Computed values

[PBEsol] LaYAg3Zn (Cm), +2% biaxial strain in the (100) plane: density of states N(E) averaged over approximately EF ± 0.2 eV = 0.725 states/eV per atom, ΔE vs. the undeformed cell = 3.978 meV atom⁻¹, mean in-plane stress σ∥ (positive = tensile) = 1.534 GPa
[SCAN] TaSi₄C₅ (P3m1, #156): density of states N(E) averaged over approximately EF ± 0.2 eV = 0.261 states/eV per atom
[HSE06] WC-type ruthenium monoboride, +1.6% [11-20] uniaxial strain, lateral dimensions fixed: density of states N(E) averaged over approximately EF ± 0.2 eV = 0.197 states/eV per atom, mean magnitude of the group velocity on the Fermi surface = 9.286 10⁵ m/s
[r2SCAN] EuNi (Cmcm), on the lattice of EuPd (remark: doubtful: the average over energy may be far from the value at the Fermi level itself, and can even change the other way): density of states N(E) averaged over approximately EF ± 0.2 eV = 3.017 states/eV per atom
[OFR2] V₂Pd₃Au₃ (Fmmm, #69): density of states N(E) averaged over approximately EF ± 0.2 eV = 0.937 states/eV per atom, spin polarization near the Fermi level = 91.49 %, maximum spin magnetic moment on a single atom = 2.230 μ_B
[MVS] Ca₂VO₄ (I4/mmm, #139): density of states N(E) averaged over approximately EF ± 0.2 eV = 0.271 states/eV per atom, spin polarization near the Fermi level = 87.59 %, maximum spin magnetic moment on a single atom = 0.947 μ_B
[BLYP] BaCaPt (P4/nmm, #129) (remark: doubtful): density of states N(E) averaged over approximately EF ± 0.2 eV = 0.532 states/eV per atom
[PBEsol] Sc2TiZnN (P4/mmm), -4.5% uniaxial strain along [001], other dimensions held: density of states N(E) averaged over approximately EF ± 0.2 eV = 0.612 states/eV per atom, ΔE vs. the undeformed cell = 33.97 meV atom⁻¹, uniaxial stress (+ tensile, − compressive) = -16.19 GPa
[r2SCAN] Mn₂Co₃Si (P-3m1, #164): density of states N(E) averaged over approximately EF ± 0.2 eV = 0.297 states/eV per atom, spin polarization near the Fermi level = 97.79 %, maximum spin magnetic moment on a single atom = 3.137 μ_B
[HSE06] PdAgF4 (C2/m): density of states N(E) averaged over approximately EF ± 0.2 eV = 0.106 states/eV per atom, Hill-averaged shear modulus GH = 14.04 GPa, VRH-averaged elastic modulus E = 38.50 GPa, ν_VRH = 0.371, longitudinal wave speed cL in a polycrystal = 3.627 km s⁻¹, transverse elastic wave velocity in the polycrystal = 1.644 km s⁻¹
[PBEsol] Zr₃NiGe₂Si₂ (Pmm2, #25), at a pressure of 15 GPa: density of states N(E) averaged over approximately EF ± 0.2 eV = 0.380 states/eV per atom
[rev-vdW-DF2] Ti₂VSSe₅ (P3m1, #156), shear strain of +3% between the [11-20] and [1-100] directions: density of states N(E) averaged over approximately EF ± 0.2 eV = 0.411 states/eV per atom, spin polarization near the Fermi level = 27.66 %, maximum spin magnetic moment on a single atom = 1.084 μ_B, ΔE vs. the undeformed cell = 2.302 meV atom⁻¹, shear stress component = 1.245 GPa
[WC] In₄N₂AsSb (P-4m2, #115): density of states N(E) averaged over approximately EF ± 0.2 eV = 0.256 states/eV per atom
[PBEsol] Lu₄ScCd₅ (P4/mmm, #123): density of states N(E) averaged over approximately EF ± 0.2 eV = 0.837 states/eV per atom
[vdW-DF-cx] PtInGa (P4/nmm): density of states N(E) averaged over approximately EF ± 0.2 eV = 0.407 states/eV per atom
[LDA] CeNi₂Si₂ (I4/mmm, #139): density of states N(E) averaged over approximately EF ± 0.2 eV = 1.137 states/eV per atom
[PBEsol] Ba3GeAlSn2 (Imm2), -1.5% uniaxial strain along [100]: density of states N(E) averaged over approximately EF ± 0.2 eV = 0.520 states/eV per atom, ΔE vs. the undeformed cell = 1.584 meV atom⁻¹, uniaxial stress (+ tensile, − compressive) = -0.925 GPa
[PBEsol] BaCuZn₂ (Cmcm, #63), -0.75% [100] uniaxial strain: density of states N(E) averaged over approximately EF ± 0.2 eV = 0.487 states/eV per atom, ΔE vs. the undeformed cell = 0.200 meV atom⁻¹, uniaxial stress (+ tensile, − compressive) = -0.444 GPa
[r2SCAN] SbBSe (R-3m, #166): density of states N(E) averaged over approximately EF ± 0.2 eV = 0.126 states/eV per atom
[PBEsol] PtCo3Al (Imm2): density of states N(E) averaged over approximately EF ± 0.2 eV = 0.876 states/eV per atom, spin polarization near the Fermi level = -54.02 %, Hill-averaged shear modulus GH = 85.43 GPa, VRH-averaged elastic modulus E = 226.1 GPa, maximum spin magnetic moment on a single atom = 1.678 μ_B, ν_VRH = 0.323
[HSE06] Cd₃SnO (Pm-3m, #221): density of states N(E) averaged over approximately EF ± 0.2 eV = 0.295 states/eV per atom
[HSE06] Rh₂Al₂Si (P-3m1, #164), fixed Co₂Al₂Si cell: density of states N(E) averaged over approximately EF ± 0.2 eV = 0.266 states/eV per atom, Hill-averaged shear modulus GH = 113.9 GPa, VRH-averaged elastic modulus E = 308.7 GPa, elastic stiffness c11 = 497.7 GPa, elastic stiffness c12 = 310.0 GPa, elastic stiffness c13 = 256.1 GPa
[vdW-DF3-opt2] RuAl₃ (P6₃/mmc, #194), +2% equibiaxial strain in (11-20) (remark: doubtful: the average over energy may be far from the value at the Fermi level itself, and can even change the other way): density of states N(E) averaged over approximately EF ± 0.2 eV = 0.255 states/eV per atom
[PBEsol] CsRbIrCl₄Br₂ (I-4m2, #119) (remark: doubtful: the average over energy may be far from the value at the Fermi level itself, and can even change the other way): density of states N(E) averaged over approximately EF ± 0.2 eV = 0.784 states/eV per atom
[LDA] Re₅Ga (Cmmm, #65): density of states N(E) averaged over approximately EF ± 0.2 eV = 0.955 states/eV per atom
[PBEsol] Fe2Mn3Pt2Ni (Pmm2) (remark: doubtful): density of states N(E) averaged over approximately EF ± 0.2 eV = 1.052 states/eV per atom
[TPSS] Ta₃CoNi₂Si₃ (P3m1, #156): density of states N(E) averaged over approximately EF ± 0.2 eV = 0.598 states/eV per atom
[TASK] D019 Ti₃Sn (P6₃/mmc, #194), +2% equibiaxial strain in (0001) (remark: doubtful: the average over energy may be far from the value at the Fermi level itself, and can even change the other way): density of states N(E) averaged over approximately EF ± 0.2 eV = 0.981 states/eV per atom
[HSE06] Fe4MnPd3 (P4/mmm): density of states N(E) averaged over approximately EF ± 0.2 eV = 0.406 states/eV per atom, spin polarization near the Fermi level = -52.50 %, maximum spin magnetic moment on a single atom = 3.792 μ_B
[OFR2] LaAuCuGa₂ (P4/nmm, #129): density of states N(E) averaged over approximately EF ± 0.2 eV = 0.568 states/eV per atom
[r2SCAN] Cr₂Pd₃Pt₅ (Pm, #6), non-spin-polarized: density of states N(E) averaged over approximately EF ± 0.2 eV = 1.107 states/eV per atom, energy referenced to the state obtained from a ferromagnetic (FM) initial guess = 862.3 meV per Cr atom
[r2SCAN] SrPdZnAs₂ (I-4m2, #119): density of states N(E) averaged over approximately EF ± 0.2 eV = 0.448 states/eV per atom